{"formula": "FeAlTeO6", "sg": "P-31c", "xc": "hybrid DFT (HSE06)", "formation energy [eV per atom]": -1.75}
{"formula": "Ta2Se3", "sg": "No. 11", "xc": "r2SCAN+rVV10", "formation energy [eV per atom]": -0.87}
{"formula": "TiFe6Ga6", "sg": "Immm", "xc": "DFT (r2SCAN)", "formation energy [eV per atom]": -0.21}
{"formula": "TbCoSi", "sg": "P4/nmm", "xc": "DFT (r2SCAN)", "formation energy [eV per atom]": -0.72}